According to r2SCAN, Al3B2P5 (Imm2) has a computed band gap of 0.89 eV.

According to optPBE-vdW, HfNb3Ga2N2 (P3m1, No. 156) has a computed band gap of 0.00 eV.

At the HSEsol level, TiNbMoSi5 (P4/mmm, No. 123) shows a computed band gap of 0.00 eV.

At the r²SCAN+SOC level, TaAlF6 (Fm-3m, No. 225) shows a computed band gap of 3.26 eV.

According to PBEsol0, InNbO4 (P21/c, No. 14) has a computed band gap of 4.22 eV.

At the DSH level, Hf2ZrS4Se2 (Cm, No. 8) shows a computed band gap of 1.79 eV.

At the HISS level, Sr2CaSbBr3 (P4/mmm, No. 123) shows a computed band gap of 2.50 eV.

At the HISS+SOC level, CuAsS (P-3m1) shows a computed band gap of 0.00 eV.